Calculated properties

When monoclinic CaFe5O7 (P2_1/m, No. 11) is calculated with r2SCAN+U, the me*[001] is 0.99 m₀.